DFT results

We ran r2SCAN on r2SCAN+rVV10 geometries on a surface Hf atom (bonded to 6 O, and to N of the adsorbate; 1.8 Å below the adsorbate-free surface's top heavy atom; one of 2 alike) beside the adsorbed product of the step O-H* + Sn(NMe2)4 → O-Sn(NMe2)3* + HNMe2 on hydroxylated (1̄11) surface of monoclinic HfO₂ with 2.3 terminal and 2.3 bridging OH groups per nm² (at a coverage of 0.76/nm²) (remark: the product may have lower forms; less sure, as electrons probably drifted into a level that the hole pulls down) and found that its Hf Bader charge (core-hole state, incl. hole charge) is 2.76 e.